DFT results

When Y3LaSi4 (space group Cm, No. 8) (Cm-type order, 39% pairs of dissimilar atoms) is calculated with DFT (PBEsol), the formation energy is -0.85 eV/atom.